{"formula": "the aqueous equilibrium [Cr(NH3)3(H2O)3]³⁺ + NH3 ⇌ [Cr(NH3)4(H2O)2]³⁺ + H2O", "xc": "PBE0-D3(BJ)/SMD//B3LYP-D4 with 12 explicit outer waters", "remark": "the same calculation in ωB97M-V/SMD missed its lab check; the method's mean absolute error on like measurements is 2.2 log units", "binding constant expressed as log10 K at 25 °C": 3.8}